DFT results

ordered Ga₀.₅Al₀.₅P₀.₂₅As₀.₇₅ (Amm2), point defect Sn_Al (next to 2 As and 2 P), 1 of 8 replaced by WC (remark: doubtful: it includes the strain energy of another functional's geometry) => ΔE_sub 1.62 eV
MgAgSn (F-43m), neutral Sn-on-Ag antisite, 24-atom cell, from the pure elements by LDA (remark: doubtful: it includes the strain energy of another functional's geometry) => ΔE_f 0.24 eV
ZnTe (Pmmn), Ga substituting for Zn (site 1 of 2), 1 in 12 by PBEsol+D3(BJ) (remark: doubtful: it includes the strain energy of another functional's geometry) => ΔE_sub 0.45 eV
CuAsO₄ (I4₁md) by optB88-vdW => atomic volume 10.2 Å^3/atom
ordered RbI₀.₂₅Cl₁.₇₅ (Amm2) by MACE-MPA-0 (machine-learned potential) => ω_max(Γ) of the simulation cell 330.3 cm^-1
IrRuO₄ (I4₁md), point defect V_Ru⁰, 24-atom cell, chemical potentials of the pure elements by OFR2 (remark: doubtful: it includes the strain energy of another functional's geometry) => ΔE_f 4.25 eV
chalcopyrite magnesium silicon arsenide (I-42d), point defect Te_Si, 1 of 8 replaced by r²SCAN => ΔE_sub 2.44 eV
ordered In₀.₇₅Ga₀.₂₅Se (Cm), 2D sheet, 1-layer slab by TASK => m_e* 0.23 m0